First-principles data

Calculations on TiNbIn2 (space group P4/mmm, #123) with r²SCAN yield a volume of 19.2 Å³ per atom. Calculations on MgHfCu2 (space group Fm-3m, #225) with r²SCAN yield a nearest neighbours (Hf–Cu) of 2.73 Å and a nearest neighbours (Mg–Cu) of 2.73 Å. Calculations on C18H14N4 (space group P-1, #2) with r2SCAN+rVV10 yield an elastic constant (C44) of 4.9 GPa, an elastic constant (C55) of 13.2 GPa, an elastic constant (C66) of 12.3 GPa, an elastic constant (C14) of 4.5 GPa, an elastic constant (C15) of 7.4 GPa and an elastic constant (C16) of 7.6 GPa. With r2SCAN + SOC, we obtain for Rb7Au3O2 (space group I4/mmm, #139) a valence spin splitting of 0.00 meV, a valence spin splitting coefficient α of 0.00 eV Å, a conduction spin splitting of 0.00 meV and a conduction spin splitting coefficient α of 0.00 eV Å. With r²SCAN, we obtain for Mg5InAl (space group C2/c, #15) a colour CIELAB (L*) of 94, a colour CIELAB (a*) of 0.00, a colour CIELAB (b*) of -1 and a colour CIELAB (C*) of 1. Calculations on CoNi2Zn (space group Cmmm) with r²SCAN yield a mean Bader charge (Co) of 0.15 e, a mean Bader charge (Ni) of -0.20 e and a mean Bader charge (Zn) of 0.25 e. With r2SCAN+rVV10, we obtain for Rb2MgTlSb2 (space group Ibam, #72) a states at the Fermi level of 0.14 per eV per atom. Calculations on ordered Hg0.2Cd0.8O (space group C2/m, #12) with r²SCAN yield an interband ε2 (0.5 eV) of 0.07, an interband ε2 (0.75 eV) of 0.08, an interband ε2 (1 eV) of 0.08, an interband ε2 (1.25 eV) of 0.11, an interband ε2 (1.5 eV) of 1.2 and an interband ε2 (2 eV) of 2.7. Calculations on NaScPuCl6 (space group P-31c, #163) with r2SCAN+rVV10 yield a magnetisation of 0.30 T. Calculations on CdScO(AsO4) (space group C2/c) with r²SCAN yield a volume of 13.1 Å³ per atom. Calculations on LaY5Au4 (space group P4/mmm, #123) with r²SCAN yield a reflectance (450 nm) of 44 %, a reflectance (550 nm) of 53 %, a reflectance (633 nm) of 59 % and a reflectance (650 nm) of 60 %. Calculations on VW3Mo4 (space group Pmmm, #47) with r²SCAN yield a nearest neighbours (V–Mo) of 2.69 Å and a nearest neighbours (W–Mo) of 2.69 Å.